crystal  symmetry  system  functional  remark  result
aqueous conversion of [NiF4(H2O)2]⁻ (octahedral, doublet) to [NiF4(H2O)]⁻ (trigonal bipyramidal, quartet)  -  balanced with H2O(l)  PBE0-D3(BJ)/SMD//B3LYP-D4 with no outer waters  not checked against measurements  standard free energy change ΔG° at 25 °C 3.4 kJ/mol
fluorite calcium fluoride  -  Se-for-F substitution  G0W0 from r²SCAN + r²SCAN relaxation energies  the host's gap may be too narrow; not converged with the cell's size; not checked against measurements  transition level ε(0/+) measured from the VBM 5.43 eV; transition level ε(-/0) measured from the VBM 6.65 eV
cleavage of Si2H6* into SiH3SiH2* and H* on the (111) face of Ni/Si-terminated NiSi predosed with 1.9 Me-amd per square nanometre  -  1.54 nm² cell, Me-amd: N,N'-dimethylacetamidinate  rev-vdW-DF2  this method missed its lab check on clean surfaces' barriers; the layer rearranges into a higher form than its reference, and a lower one may exist; the search may have missed a lower arrangement of the layer; getting through the layer probably has a higher barrier; it binds differently on the clean surface; the clean surface's cell may differ in width; the clean surface's value is doubtful  ETS(covered) − ETS(clean), both relative to the gas phase 0.20 eV
w-Ga0.67Sc0.33N(0001) capacitor (Rh(111) electrodes, shorted, V = 0)  -  thickness 8 cation planes, cation-ordered alloy (zigzag chains of the less abundant cation), fcc-Rh strained in plane to the ferroelectric, atomically sharp interfaces, monodomain  r²SCAN+rVV10  the same calculation in HSE06 missed its lab check  electron Schottky barrier height with polarization pointing away from the interface 1.89 eV; electron barrier height for polarization directed toward the interface 2.18 eV; hole Schottky barrier height with polarization pointing away from the interface 1.60 eV; depth of the valence-band maximum below the electrode Fermi level (P toward the interface) 1.32 eV
Al0.25Ga0.75N capped with Si3N4 on its polar surfaces  -  N atom (bonded to 3 Ga at 1.84 to 1.85 Å; 0.0 Å from the defect's centre; 1.0 Å into the Al0.25Ga0.75N from the interface at the N face (000-1) of Al0.25Ga0.75N) at an N dangling bond (backed by three Ga) (charge -1; 1.0 Å into the Al0.25Ga0.75N from the interface at the N face (000-1) of Al0.25Ga0.75N) in a stack  HSE06 ΔSCF  atoms' shifts narrowly missed their lab check; one small model of the interface  ΔBE(N 1s) vs. the interior average of defect-free Al0.25Ga0.75N -1.53 eV
oxygen vacancy near the GeO2/Ge(001) interface  -  0.6 Å into the amorphous GeO2 from interface 1, total charge 0, reaction: among the atoms of Ge-Ge + NH3, a step that breaks N-H and forms Ge-H  RPBE + transition-state theory with a kT/h prefactor  one path at one site in one model; a more direct path may be much lower; an end point may not be fully relaxed; the path dips below its start; not checked against measurements  log10 of the zero-point-energy-corrected forward reaction frequency in Hz (s⁻¹) at 125 °C 9.9; log10 of the zero-point-energy-corrected forward reaction frequency in Hz (s⁻¹) at 400 °C 11.4
gas-phase dissociative ionization e⁻ + CrO2Et2 → CrO2Et⁺ + C2H5 + 2 e⁻  -  -  ωB97M-V//ωB97X-D3(BJ)  not checked against measurements  thermochemical onset at 0 K 10.91 eV
niobium carbide (NbC)  Fm-3m, no. 225  Ge diffusion by exchange with a vacancy, occupying the C lattice site, associated with a missing C atom  PBEsol on r²SCAN geometries  not checked against measurements; the ideal crystal is unstable in this method; activation energies built on it missed their lab check  3D migration barrier 3.27 eV; peak energy of the highest impurity–vacancy exchange step, measured from the most strongly bound impurity–vacancy pair 3.27 eV
reaction Ir(cyclo[CH2CH2CHCHCH2CHCHCH])(MeCp)* → Ir(MeCp)* + cyclo[CH2CH2CHCHCH2CHCHCH]* on Ir(100)  -  -  harmonic transition-state theory on RPBE//rev-vdW-DF2  close to its periodic image, so may depend on the cell's size; DFT didn't follow the whole path  log₁₀(k_−1/s⁻¹), reverse step, per site with θ = 1 for each reacting adsorbate, T = 300 °C -13.0
hydroxylated w-ZnO(0001) with a bridging OH coverage of 5.6 nm⁻²  -  N atom (in H3N2; bonded to H and N, and to 2 Zn of the surface) of the adsorbed product of the step OH* + N2H4 → NHNH2* + H2O, surface coverage 0.92 nm⁻²  PBEsol ΔSCF on r²SCAN+rVV10 geometries  not checked against measurements; the slab has an unscreened polarization field; the product may have lower forms  N 1s CLS vs. the N site with 2 H and one N as bonded neighbors in gas-phase N2H4 -3.73 eV
the gas-phase dissociative electron attachment e⁻ + NiCl2(NCMe) → NiCl2⁻ + MeCN  -  NCMe: acetonitrile  CCSD(T)//ωB97X-D3(BJ)  not checked against measurements  thermochemical onset at 0 K -2.07 eV
otherwise clean InAs(110)  -  reaction PH2* → PH* + H* (decomposition of an adsorbed fragment; the group's H moves to a surface As atom that is three or more bonds from its site) at two bonded surface atoms (In-PH2 and As-H), 1.57 nm² cell  transition-state theory on RPBE//r²SCAN+rVV10  r2SCAN+rVV10 missed its lab check on barriers; the surface rearranged as it relaxed  log10 of the rate constant in s⁻¹ at 400 °C 0.4; log10 of the rate constant in s⁻¹ at 550 °C 2.4; log10 of the rate constant in s⁻¹ at 700 °C 3.8
N2O* → N2* + O* on Rh(111) precovered with 9.9 CO/nm²  -  A = 1.01 nm²  harmonic transition-state theory on RPBE//rev-vdW-DF2  the saddle is mainly another motion than the bond's breaking; the reactant is unbound in this method, so this means little  log10(k1/s⁻¹), forward step, T = 200 °C -0.8; log10(k1/s⁻¹), forward step, T = 300 °C 1.4; log10(k1/s⁻¹), forward step, T = 400 °C 3.0
adsorbate-free Re(0001)  -  reaction Ti(NMe2)4 → Ti(NMe2)3* + NMe2* (dissociative adsorption), surface supercell of 1.05 nm²  r²SCAN+rVV10  -  zero-point energy correction to the activation energy from the adsorbed state -0.03 eV; zero-point energy correction to the transition-state energy relative to the separated reactants -0.03 eV; ZPE correction to the adsorption energy of the unreacted adsorbed state 0.00 eV; zero-point vibrational energy (ZPVE) correction to the reaction energy of the product relative to the separated reactants 0.00 eV
CH3CH2CH3* dissociation to CH3CH2CH2* + H* at the (111) surface of platinum  -  -  harmonic transition-state theory on r²SCAN+rVV10//rev-vdW-DF2  the same calculation in rev-vdW-DF2 missed its lab check on barriers  log10(k1/s⁻¹), forward step, T = 200 °C 7.3; log10(k1/s⁻¹), forward step, T = 300 °C 8.1; log10(k1/s⁻¹), forward step, T = 400 °C 8.7; log₁₀(k_−1/s⁻¹), reverse step, per site with θ = 1 for each reacting adsorbate, T = 300 °C 5.6; log10 of the reaction probability per incident gas molecule at 300 °C -2.3
amorphous In-Ga mixed oxide with a molar In-to-Ga ratio of 1:5  -  O atom (bonded to 3 Ga; 2.71 Å from the defect) at an O vacancy holding one H (charge +1; as H on metal; the missing O was bonded to 4 Ga; nearest metals Ga at 1.9 Å, Ga at 2.1 Å, Ga at 2.5 Å, Ga at 2.7 Å and Ga at 3.0 Å)  r2SCAN  not checked against measurements; a learned potential made the glass; the structure isn't a minimum in HSE06; includes a lasting rearrangement of the glass; without the cell's charged background, about 0.2 eV higher per unit of positive charge; with the core hole its sign may differ  initial-state O 1s core-level shift (CLS) from the mean O binding energy in the defect-free film 0.19 eV; O 1s BE shift (initial state only, same atom, defective minus pristine) 0.00 eV